NaCl-type CdTe, +1.5% biaxial strain in (110), no Poisson relaxation; AM05; N(E) within ~0.2 eV of EF 0.496 states/eV per atom; mean magnitude of the group velocity on the Fermi surface 5.697 10⁵ m/s; energy relative to the unstrained structure 4.261 meV atom⁻¹; mean in-plane stress (negative in compression) 1.643 GPa
orthorhombic indium tungsten nitride (InWN3) in No. 26; r²SCANh; theoretical minimum direct energy gap 1.939 eV; median optical transition energy 4.752 eV
rhombohedral indium cobalt sulfide (InCoS2) in No. 166; MACE-MPA-0 (machine-learned potential); Voigt–Reuss–Hill shear modulus 14.27 GPa; VRH-averaged elastic modulus E 38.72 GPa; C11 79.88 GPa; C12 39.61 GPa; C13 26.61 GPa; C33 65.07 GPa
tetragonal strontium nickel phosphide (SrNi2P2) in No. 139; GGA-PBEsol; average volume per atom 15.9 Å3/atom
triclinic C6H6N2O2Te in No. 2, (001) in-plane biaxial strain of +1%; DD-r²SCANH; theoretical Eg 4.22 eV
monoclinic Si2CGe in No. 8, (001) in-plane biaxial strain of -0.75%; DFT-LDA; N(E) within ~0.4 eV of EF 0.133 states/eV per atom
orthorhombic Ba-Bi compound Ba5Bi4 in No. 64; HSE; theoretical Eg 0.46 eV
TaNb3Co8Al4 in Pm-3m; MACE-MPA-0 (machine-learned potential); Voigt–Reuss–Hill shear modulus 66.23 GPa; VRH-averaged elastic modulus E 180.3 GPa; C11 254.5 GPa; C12 198.0 GPa; C44 115.8 GPa; VRH Poisson's ratio 0.361
tetragonal Mn-Mo-Pt-Ni compound Mn2Mo3Pt2Ni3 in No. 123; GGA-PBEsol; formation energy per atom -0.09 eV atom⁻¹
trigonal La2GeBr2 in No. 164; HSE06+D3(BJ); theoretical Eg 0.69 eV
hexagonal cobalt gallium sulfide (Co2Ga2S5) in No. 194; PBEsol+DMFT; long-time d-shell moment in the paramagnet (maximum over sites) 0.792 μB; largest instantaneous d-shell magnetic moment 1.524 μB; quasiparticle mass enhancement factor m*/mb 2.798
PdNi4Ag in F-43m; SevenNet-l3i5 (machine-learned potential); frequency of the lowest Γ-point optical mode (negative values denote imaginary frequencies) 86.09 cm-1